DFT results

Compound	Symmetry	Theory	Result
hexagonal YPtGe	P-6m2	DFT (r2SCAN)	mean Bader charge (Y) 1.81 e; mean Bader charge (Pt) -1.43 e; mean Bader charge (Ge) -0.38 e
monoclinic Zr2Rh3Cu4	C2/m	DFT (r2SCAN)	mean Bader charge (Zr) 1.64 e; mean Bader charge (Rh) -0.82 e; mean Bader charge (Cu) -0.21 e
monoclinic TiPd8Cu2	C2/m	DFT (r2SCAN)	mean Bader charge (Ti) 1.62 e; mean Bader charge (Pd) -0.27 e; mean Bader charge (Cu) 0.25 e
FePd4ZnGa2	P4/mmm	DFT (r2SCAN)	mean Bader charge (Fe) 0.70 e; mean Bader charge (Pd) -0.56 e; mean Bader charge (Zn) 0.50 e; mean Bader charge (Ga) 0.53 e
orthorhombic PdTi6N4	Cmcm	DFT (r2SCAN)	mean Bader charge (Pd) -1.92 e; mean Bader charge (Ti) 1.56 e; mean Bader charge (N) -1.86 e
monoclinic C5H8N4OS	P2_1/c	r2SCAN+rVV10	mean Bader charge (C) 0.57 e; mean Bader charge (H) 0.33 e; mean Bader charge (O) -1.27 e; mean Bader charge (N) -1.09 e; mean Bader charge (S) 0.18 e
Sr2CoO4	C2/m	r2SCAN+U	mean Bader charge (Sr) 1.60 e; mean Bader charge (Co) 1.74 e; mean Bader charge (O) -1.23 e
tetragonal Ti2FePdSb2	I-42d	DFT (r2SCAN)	mean Bader charge (Ti) 1.37 e; mean Bader charge (Fe) -0.74 e; mean Bader charge (Pd) -1.20 e; mean Bader charge (Sb) -0.40 e
Ag2ZnGa2	Cmc21	DFT (r2SCAN)	mean Bader charge (Ag) -0.21 e; mean Bader charge (Zn) 0.23 e; mean Bader charge (Ga) 0.09 e
tetragonal V2FeRh	P4/mmm	DFT (r2SCAN)	mean Bader charge (V) 0.95 e; mean Bader charge (Fe) -0.73 e; mean Bader charge (Rh) -1.17 e
KGdMnS3	Cmcm	r2SCAN+rVV10	mean Bader charge (K) 0.84 e; mean Bader charge (Gd) 1.91 e; mean Bader charge (Mn) 1.11 e; mean Bader charge (S) -1.28 e
monoclinic CsH2BrF8	C2/m	DFT (r2SCAN)	mean Bader charge (Cs) 0.96 e; mean Bader charge (H) 0.75 e; mean Bader charge (Br) 2.41 e; mean Bader charge (F) -0.61 e
La3Ga2Ge3	I4cm	DFT (r2SCAN)	mean Bader charge (La) 1.42 e; mean Bader charge (Ga) -0.40 e; mean Bader charge (Ge) -1.16 e
tetragonal Ca5Au2Sb	I4/mcm	DFT (r2SCAN)	mean Bader charge (Ca) 1.30 e; mean Bader charge (Au) -2.07 e; mean Bader charge (Sb) -2.36 e
tetragonal Ag4Au4Te	I4/mmm	DFT (r2SCAN)	mean Bader charge (Ag) 0.20 e; mean Bader charge (Au) -0.20 e; mean Bader charge (Te) -0.01 e
orthorhombic La3Ag5Zn6	Immm	DFT (r2SCAN)	mean Bader charge (La) 1.47 e; mean Bader charge (Ag) -0.73 e; mean Bader charge (Zn) -0.13 e